Calculations on RhSb2 [Pa-3] with r2SCAN meta-GGA yield an E_f of -0.4 eV/atom. Calculations on KIO3 [Pa-3, No. 205] with a learned potential, harmonic, on a structure that the potential relaxed and DFT didn't yield a frequency of the softest zone-centre optic mode with a machine-learning interatomic potential (negative when imaginary) of -79 1/cm, a highest Γ-point phonon frequency without LO-TO splitting (machine-learning potential) of 828 1/cm, a lowest phonon frequency at cell-doubling wavevectors from a machine-learning potential (negative if imaginary) of -78 1/cm, a wavenumber of the largest imaginary mode from a machine-learned force field (written as negative, 0 if absent) of -79 1/cm and an upper limit of the phonon spectrum predicted by an ML potential of 832 1/cm.